First-principles data

[HSE06] RaSr3S4 in Cmmm, neutral Sr interstitial, 32-atom cell: calculated widest DOS gap near the Fermi level EF = 3.224 eV, calculated electronic gap between occupied and empty levels = 0.000 eV
[HSE06+D3] MgSn₂O₃ in Pmmn, ultrathin sheet, 2 layers thick: calculated Eg = 2.16 eV
[r2SCAN+D3(BJ)] 4Hb-TaS₂ in P6₃/mmc, Te-for-Ta substitution (site 1 of 2), 8.33% Te doping: cell length a = 3.381 angstrom, c = 23.61 angstrom, doped-site bond distance d_avg, averaged over the 6 nearest neighbours = 2.554 angstrom, relative change in volume per atom = 1.704 %
[r2SCAN] PbSiGe₃O₉ in P-6c2: volume = 13.2 Å³/atom
[vdW-DF-C09] B19 WIr, (110) face, film 3.5 angstroms in thickness: WF = 4.17 eV
[HSE12s] Ta₂NbMo₈ in C2/m: electronic DOS in a window of about ±0.4 eV centered on the Fermi energy = 0.425 states/eV per atom
[PBEsol] Sr3BSbO3 in P63/mmc, Se substituting for Sb, 1 in 6 (remark: doubtful: the moment doesn't fit the electron count, so bands are partly filled on this k-mesh): calculated widest DOS gap near the Fermi level EF = 1.962 eV, calculated electronic gap between occupied and empty levels = 0.000 eV
[r2SCAN+rVV10] Pb2CdO2I2 in C2/m: volume = 25.4 Å³/atom